## the gas-phase dissociative electron attachment e⁻ + c-C4H2F4 → C4HF4 (SMILES FC1(F)[C]=CC1(F)F) + H⁻, parent molecule: 3,3,4,4-tetrafluorocyclobutene
CCSD(T)//ωB97X-D3(BJ) results
remark: not checked against measurements
0 K thermochemical threshold energy: 4.27 eV

## the gas-phase dissociative ionization e⁻ + LaCl3(OMe2) → LaCl2(OMe2) + Cl⁺ + 2 e⁻
ωB97M-V//ωB97X-D3(BJ) results
remark: not checked against measurements
0 K thermochemical threshold energy: 18.63 eV

## gas-phase dissociative electron attachment e⁻ + TaF5(NHMe2) → TaF5⁻ + HNMe2
r²SCAN-D4//ωB97X-D3(BJ) results
remark: not checked against measurements
0 K thermochemical threshold energy: 0.44 eV

## reaction LuOCl(g) + e⁻ → LuCl⁻(g) + O(g)
B2GP-PLYP-D3(BJ)//ωB97X-D3(BJ) results
remark: not checked against measurements
0 K thermochemical threshold energy: 5.26 eV

## gas-phase dissociative electron attachment e⁻ + SeH(OMe) → Se(OMe)⁻ + H
r²SCAN-D4//ωB97X-D3(BJ) results
remark: not checked against measurements
0 K thermochemical threshold energy: 1.12 eV

## the gas-phase dissociative ionization e⁻ + ZnF2 → ZnF⁺ + F + 2 e⁻
B2GP-PLYP-D3(BJ)//ωB97X-D3(BJ) results
remark: not checked against measurements
0 K thermochemical threshold energy: 14.52 eV

## gas-phase dissociative ionization e⁻ + GaMe2(OCH2CF3) → GaMe2⁺ + OCH2CF3 + 2 e⁻
ωB97M-V//ωB97X-D3(BJ) results
remark: not checked against measurements
0 K thermochemical threshold energy: 10.17 eV

## gas-phase dissociative ionization e⁻ + AlMe2(OCH2CF3) → AlMe2 + OCH2CF3⁺ (rearranged) + 2 e⁻
B2GP-PLYP-D3(BJ)//ωB97X-D3(BJ) results
remark: not checked against measurements
0 K thermochemical threshold energy: 13.01 eV

## the gas-phase dissociative electron attachment e⁻ + RhH(PF3)2 → Rh(PF3)2 + H⁻
r²SCAN-D4//ωB97X-D3(BJ) results
remark: not checked against measurements
0 K thermochemical threshold energy: 2.08 eV

## the gas-phase dissociative ionization e⁻ + SiH3(OEt) → SiH2(OEt) + H⁺ + 2 e⁻
B2GP-PLYP-D3(BJ)//ωB97X-D3(BJ) results
remark: not checked against measurements
0 K thermochemical threshold energy: 17.42 eV

## the gas-phase dissociative ionization e⁻ + BaBr → Ba⁺ + Br + 2 e⁻
ωB97M-V//ωB97X-D3(BJ) results
remark: not checked against measurements
0 K thermochemical threshold energy: 9.11 eV

## SiH3⁺ + HfCl3 + 2e⁻ fragmentation channel of gas-phase Hf(SiH3)Cl3 under electron impact
CCSD(T)//ωB97X-D3(BJ) results
remark: not checked against measurements
0 K thermochemical threshold energy: 10.74 eV

## gas-phase dissociative electron attachment e⁻ + SiI(OMe)3 → Si(OMe)3⁻ + I
PBE0-D3(BJ)//ωB97X-D3(BJ) results
remark: not checked against measurements
0 K thermochemical threshold energy: 2.27 eV

## dissociative electron capture by gaseous HfCl2 to give HfCl + Cl⁻
ωB97M-V//ωB97X-D3(BJ) results
remark: not checked against measurements
0 K thermochemical threshold energy: 1.67 eV

## the gas-phase dissociative ionization e⁻ + ClCO → CCl⁺ + O + 2 e⁻
PBE0-D3(BJ)//ωB97X-D3(BJ) results
remark: not checked against measurements
0 K thermochemical threshold energy: 16.36 eV

## gas-phase electron-impact dissociative ionization e + SiH2(NH2)2 → SiH(NH2)2⁺ + H + 2e
PBE0-D3(BJ)//ωB97X-D3(BJ) results
remark: not checked against measurements
0 K thermochemical threshold energy: 9.68 eV

## gas-phase dissociative ionization e⁻ + Hf(MeCp)(NMe2) → Hf(MeCp)⁺ + NMe2 + 2 e⁻
B2GP-PLYP-D3(BJ)//ωB97X-D3(BJ) results
remark: not checked against measurements; a ground state's spin is unsure
0 K thermochemical threshold energy: 9.80 eV

## electron-induced heterolytic cleavage TeCl4 → TeCl3⁺ + Cl⁻ in the gas phase
ωB97M-V//ωB97X-D3(BJ) results
remark: not checked against measurements
0 K thermochemical threshold energy: 6.66 eV

## the gas-phase dissociative electron attachment e⁻ + FeH2(CO)2 → FeH(CO)2 + H⁻
r²SCAN-D4//ωB97X-D3(BJ) results
remark: not checked against measurements; a ground state's spin is unsure
0 K thermochemical threshold energy: 2.01 eV

## the gas-phase dissociative ionization e⁻ + CoCl2(SMe2) → CoCl(SMe2) + Cl⁺ + 2 e⁻
ωB97M-V//ωB97X-D3(BJ) results
remark: not checked against measurements
0 K thermochemical threshold energy: 16.61 eV

## gas-phase dissociative ionization e⁻ + PH2(OSiMe3) → PH(OSiMe3)⁺ + H + 2 e⁻
B2GP-PLYP-D3(BJ)//ωB97X-D3(BJ) results
remark: not checked against measurements
0 K thermochemical threshold energy: 10.57 eV

## gas-phase dissociative ionization e⁻ + AlMe3(PH3) → AlMe3 + PH3⁺ + 2 e⁻
B2GP-PLYP-D3(BJ)//ωB97X-D3(BJ) results
remark: not checked against measurements
0 K thermochemical threshold energy: 10.13 eV

## dissociative electron ionisation of an isolated CH2SiH3 molecule giving neutral SiH2CH2, H⁺ and 2 outgoing electrons, parent molecule: silylmethyl radical
r²SCAN-D4//ωB97X-D3(BJ) results
remark: not checked against measurements
0 K thermochemical threshold energy: 16.12 eV

## the gas-phase dissociative electron attachment e⁻ + Zr(MeCp) → Zr⁻ + MeCp
PBE0-D3(BJ)//ωB97X-D3(BJ) results
remark: not checked against measurements; a ground state's spin is unsure; an atom's spin-orbit lowering may be too small
0 K thermochemical threshold energy: 3.75 eV